With r²SCAN, we obtain for Mg6IrGe2H6 (I4/mmm, no. 139) an electrical resistivity at 300 K of 33.5 μΩ·cm.
Calculations on LaSnH (Cmcm) with PBEsol yield an electrical resistivity at 300 K of 36.8 μΩ·cm.
With PBEsol, we obtain for B2 PdBe an electrical resistivity at 300 K of 9.6 μΩ·cm.
With r²SCAN, we obtain for CsPd2Sb2 (C2/m, no. 12) an electrical resistivity at 300 K of 55.9 μΩ·cm.
Calculations on Nb2C (P-3m1, no. 164) with PBEsol yield an electrical resistivity at 300 K of 35.3 μΩ·cm. Experiment gives Nb2C (hcp, P63/mmc) a resistivity of 65 μΩ cm (298 K).
Calculations on KCuP (P-6m2, no. 187) with PBEsol yield an electrical resistivity at 300 K of 31.4 μΩ·cm.
With PBEsol, we obtain for Nb2ZnC (P63/mmc, no. 194) an electrical resistivity at 300 K of 50.6 μΩ·cm.
Calculations on BaZn2GeSi (I4mm, no. 107) with PBEsol yield an electrical resistivity at 300 K of 28.6 μΩ·cm.
With r²SCAN, we obtain for Ca2MgCd3 (P63/mmc, no. 194) an electrical resistivity at 300 K of 17.3 μΩ·cm.
Calculations on MgRh4Al3 (I4/mmm, no. 139) with r²SCAN yield an electrical resistivity at 300 K of 2.8 μΩ·cm.
With r²SCAN, we obtain for Nb4ZnGaC2 (P-6m2, no. 187) an electrical resistivity at 300 K of 42.6 μΩ·cm.
With r²SCAN, we obtain for ThPt (Cmcm, no. 63) an electrical resistivity at 300 K of 14.8 μΩ·cm.
With r²SCAN, we obtain for ThCoAl (P-62m) an electrical resistivity at 300 K of 51.0 μΩ·cm.
With PBEsol, we obtain for KAuZn (P4/nmm, no. 129) an electrical resistivity at 300 K of 21.6 μΩ·cm.
With PBEsol, we obtain for MgIr2Al (Fm-3m, no. 225) an electrical resistivity at 300 K of 2.2 μΩ·cm.
Calculations on BaPtGe3 (I4mm, no. 107) with r²SCAN yield an electrical resistivity at 300 K of 21.1 μΩ·cm.
Calculations on BaNi2Ge (P63/mmc, no. 194) with PBEsol yield an electrical resistivity at 300 K of 22.2 μΩ·cm.
Calculations on tetragonal NiZn with r²SCAN yield an electrical resistivity at 300 K of 3.8 μΩ·cm.
Calculations on WAl5 (R-3c) with r²SCAN yield an electrical resistivity at 300 K of 18.6 μΩ·cm.
Calculations on Ca4LaN3 (R-3m, no. 166) with PBEsol yield an electrical resistivity at 300 K of 17.8 μΩ·cm.
With r²SCAN, we obtain for LiYSbAs (P4/nmm, no. 129) an electrical resistivity at 300 K of 15.0 μΩ·cm.
Calculations on YAl2Ge2 (P-3m1, no. 164) with r²SCAN yield an electrical resistivity at 300 K of 18.4 μΩ·cm.
With r²SCAN, we obtain for gamma-ZrH (P42/mmc) an electrical resistivity at 300 K of 24.6 μΩ·cm.
Calculations on InTiS2 (R-3m, no. 166) with r²SCAN yield an electrical resistivity at 300 K of 58.0 μΩ·cm.